Compound  Symmetry  Theory  Formation energy [eV/atom]
Ga<sub>4</sub>Ni<sub>3</sub>Ru  P4/mmm, #123  r2SCAN  -0.36
C<sub>12</sub>H<sub>18</sub>O<sub>5</sub>  P-1, #2  r²SCAN+rVV10  -0.28
Co<sub>2</sub>O<sub>9</sub>RhSr<sub>3</sub>  C2, #5  r²SCAN+U  -1.93
Br<sub>3</sub>H<sub>4</sub>InN  P-1, #2  r²SCAN+rVV10  -0.68